ZrB<sub>12</sub> (zirconium dodecaboride) (#225) (+2.4% isotropic strain within the (111) plane) was studied in GGA-PBEsol, where its lowest optical-branch frequency at the BZ center (negative for an imaginary mode) equals 168.2 cm^-1.

macedonite (lead titanate) (shear strain of +2.25% between the [110] and [001] directions) was studied in TASK (remark: doubtful: the result may have an error that comes from the set-up or the analysis), where its electron band mass equals 1.12 mₑ.

FeIr<sub>2</sub>Co (#59) (-1% isotropic strain within the (001) plane) was studied in MS-B86bl, where its DOS within ~0.2 eV of E<sub>F</sub> equals 0.964 states/eV per atom, its spin polarization near E<sub>F</sub> equals 41.39 % and its maximum spin magnetic moment on a single atom equals 2.326 Bohr magnetons.

cubic potassium tantalate was studied in GGA-PBEsol, where its cell length a equals 3.990 Å, its crystallographic density D<sub>x</sub> equals 7.006 g/cc and its mean nearest-neighbour distance equals 2.160 Å. Experiment gives KTaO3 (Pm-3m) a = 3.98 Å (cubic) and a density of 7.022 g/cm³ (cubic perovskite, calculated from crystal structure).

USb<sub>2</sub> (uranium diantimonide) (#129) (uniaxially strained by +1.5% along [100]) was studied in GGA-PBEsol, where its net magnetization equals 0.00 μB/atom.

GeSe<sub>2</sub> (germanium diselenide) (#122) (+0.8% isotropic strain within the (001) plane) was studied in GGA-PBEsol, where its electron band mass equals 0.55 mₑ.

TaSe2 (R-3m) (+1.6% uniaxial strain along [1-100]) was studied in HSE06+D3(BJ), where its DOS within ~0.2 eV of E<sub>F</sub> equals 0.442 states/eV per atom and its average Fermi velocity equals 6.092 10⁵ m/s.

Within r2SCANh, Mg3ZnSTe3 (R3m) is found to have a theoretical bandgap of 2.49 eV.

Within GGA-PBEsol, wurtzite zinc sulfide is found to have a theoretical bandgap of 2.15 eV. As measured, it has a band gap of 3.91 eV (2H, 2 K, gap at Gamma).

Within MACE-MPA-0 (machine-learned potential), Co4Ni3Pd (P2/m) is found to have an average volume per atom of 11.6 Å3/atom.

Within GGA-PBEsol, AgCu<sub>2</sub>SbSe<sub>4</sub> (#121) is found to have a theoretical bandgap of 0.00 eV.

Be<sub>3</sub>Cd<sub>3</sub>SeTe<sub>5</sub> (#156) (using the Be<sub>3</sub>Zn<sub>3</sub>SeTe<sub>5</sub> cell parameters) was studied in r²SCAN, where its hole effective mass m<sub>h</sub>* harmonically averaged over directions equals 0.421 mₑ.

Within r²SCAN, Ni<sub>2</sub>AgCu<sub>3</sub> (#123) is found to have a DOS within ~0.2 eV of E<sub>F</sub> of 0.852 states/eV per atom, a Hill shear modulus of 36.08 GPa, an E<sub>VRH</sub> of 100.8 GPa, a C<sub>11</sub> of 219.8 GPa, a C<sub>12</sub> of 110.9 GPa and a C<sub>13</sub> of 161.7 GPa.

Fr<sub>2</sub>ZnCdAs<sub>2</sub> (#187) was studied in r²SCAN, where its average volume per atom equals 34.3 Å3/atom.

Within PBEsol+SOC, Ba<sub>2</sub>UNiO<sub>6</sub> (#225) is found to have a maximum spin magnetic moment on a single atom of 1.446 Bohr magnetons and a maximum on-site orbital magnetic moment (absolute value) of 0.193 Bohr magnetons.

Sc<sub>6</sub>AlGaO (#129) was studied in GGA-PBEsol, where its bulk modulus B<sub>0</sub> equals 86 GPa.